At the DFT-PBEsol level, La2PdIn2(001) surface (space group No. 12) (11.3-Å-thick slab) shows a work function of 3.7 eV. At the DFT-PBEsol level, Zr4AuGa (space group No. 124) shows a density of states within about 0.4 eV of the Fermi level of 1.168 states/eV per atom. According to DFT-PBEsol, Sc4Ni5Zn (space group No. 123) has a volume of 14 Å³/atom. At the DFT-PBEsol level, the W_Mn defect in L12 MnNi3 (on 1 of 8 sublattice sites) shows a lattice constant a of 3.517 Å, a mean distance from the doped site to its 12 nearest neighbours of 2.491 Å and a change in volume per atom of 1.122 %. According to DFT (r2SCAN), the (100) surface of Cu3Ge (space group I4/mmm) (3.7 Å film) has a mean distance to the nearest neighbour of 2.493 Å, a distance between the film's outermost nuclei of 1.808 Å and a shortest distance between two atoms of 2.487 Å. At the mBEEF level, the (110) surface of TaPd2Zn (space group P4/mmm) (4.0 Å film) shows a work function of 4.4 eV. According to hybrid DFT (HSE06), Ba6MoW3O18 (space group No. 146) has a density of 6.979 g/cm³, a mean distance to the nearest neighbour of 2.074 Å, a lattice constant a of 10.15 Å, a lattice constant c of 14.07 Å, a mean distance from W to its 3 nearest neighbours of 1.811 Å and a mean distance from Mo to its 3 nearest neighbours of 1.779 Å. At the PBEsol+SOC level, UIrSi3(100) surface (space group No. 107) (4.1-Å-thick slab) shows a surface energy of 1.6 J/m2. According to hybrid DFT (HSE06), NaTbSe2(11-20) surface (space group No. 166) (8.2-Å-thick slab) has a magnetic moment of 1.5 μB/atom. According to hybrid DFT (HSE06), the neutral Ga_As defect (next to 2 Al, 1 Ga and 1 In) in InGaAlAs3 (space group No. 5) (36 atoms per supercell) (remark: doubtful: the moment doesn't fit the electron count, so bands are partly filled on this k-mesh) has a calculated widest gap near the Fermi level of 0.373 eV, a calculated gap between filled and empty levels of 0.000 eV, a net spin moment of the cell of 1 μB and a largest spin moment on one atom of 0.141 μB. According to DFT (r2SCAN), Os substituting for Ru in PdRuF6 (space group R-3) (1 in 4) (remark: doubtful: the cells may be in different spin or electronic states, so their differences needn't come from the stated change) has a density of states within about 0.4 eV of the Fermi level of 0.418 states/eV per atom, a spin polarisation near the Fermi level of -43.19 % and a net spin moment of the cell of 4.001 μB. At the DFT (r2SCAN) level, PdNi2InSb (space group No. 156) shows a formation energy of -0.2 eV/atom. At the TM level, the Au_Rh defect (site 2 of 2) in HfNbRh6 (space group No. 187) (on 1 of 18 sublattice sites) (remark: doubtful: it includes the strain energy of another functional's geometry) shows a substitution energy of 0.4 eV. At the DFT-PBEsol level, the Ge_Sn defect (site 1 of 3) in La2Pd3ZnSn4 (space group No. 21) (on 1 of 12 sublattice sites) shows a density of states within about 0.4 eV of the Fermi level of 0.445 states/eV per atom. According to DFT (r2SCAN), GaAl2PSb2 (space group No. 8) has a lattice constant a of 13.89 Å, a lattice constant b of 4.187 Å and a lattice constant c of 5.920 Å. At the mBEEF level, Ga2Al3PAs4(100) surface (space group No. 44) (8.0-Å-thick slab) shows an electron affinity of 4.2 eV.